Simulation summary

YBCO (YBa2Cu3O7) was studied in WC, where its calculated band gap equals 0.00 eV.
BaPbSr2Hf4O12 in I4/mmm was studied in GGA-PBEsol, where its calculated min. direct gap equals 3.742 eV.
ordered InP₀.₈As₀.₂ in No. 82 was studied in PBE+D3, where its me* equals 0.03 m_e.
Within DFT-LDA, a 2D form of WMoS₂Te₂ (isotropic in-plane strain of +3%) is found to have a CBM depth below vacuum of 4.52 eV.
Within r²SCAN+rVV10, ordered W₀.₅Mo₀.₅O₂ in No. 164 is found to have a calculated band gap of 0.53 eV.
Within SevenNet-0 (machine-learned potential), tantalum niobium nitride (Ta₅NbN₆) in No. 174 is found to have an E_f of -0.97 eV per atom.
Si₂CGe in No. 115 was studied in GGA-PBEsol, where its E_f equals 0.28 eV per atom.
Within SCAN, HFeS₂ in No. 63 (remark: doubtful) is found to have a DOS within ~0.2 eV of EF of 0.669 states/eV per atom.
Within GGA-PBE, barium zirconium tin oxide (Ba₂ZrSnO₆) in No. 225 is found to have a density of 6.466 g/cc, a nearest-neighbor distance averaged over all atoms of 2.277 Å, a unit-cell parameter a of 8.417 Å and an average nearest-neighbor distance at the 6-coordinate Sn site of 2.101 Å.
zirconium telluride (ZrTe) in No. 216 was studied in optB86b-vdW, where its E_f equals -0.02 eV per atom.
Within GGA-PBEsol, strontium hafnium tin oxide (Sr₂HfSnO₆) in No. 83 is found to have a reciprocal of the direction-averaged inverse hole effective mass of 1.103 m_e.
Within PET-OMAD-S (machine-learned potential), gallium arsenide (Ga₆As) in No. 166 is found to have a bulk elastic modulus of 44 GPa.
ruthenium niobium oxide (RuNbO₄) in No. 65 was studied in GGA-PBE (remark: doubtful: it includes the strain energy of another functional's geometry), where its E_f equals -1.86 eV per atom.
Within revPBE, magnesium cadmium zinc sulfide (MgCd₂ZnS₄) in No. 156 is found to have an E_f of -0.87 eV per atom.
Within GGA-PBE, TiSiO₄ in No. 216 is found to have a lowest Γ-point phonon frequency excluding acoustic modes (imaginary reported as negative) of -29.75 cm^-1.
LiInTe2 in P-4m2 was studied in PET-OMat-S (machine-learned potential), where its bulk elastic modulus equals 26 GPa.